{"formula": "isolated slab with 6 metal-atom layers built from bulk P21/c ZrO2 in the (100) orientation", "case": "double-sided HCl adsorption, 1 per side per 28 Å² cell", "xc": "PBEsol on r2SCAN+rVV10 geometries", "remark": "not checked against measurements", "specific surface energy (mean of both faces, relative to the crystal and free HCl at 0 K) [J/m2]": 0.56, "E − E_ref (ref.: bulk monoclinic P21/c with isolated HCl at 0 K) [meV per cation]": 162.1, "[E(slab + n HCl) − E(bare slab) − n E(HCl)]/n [eV]": -1.788}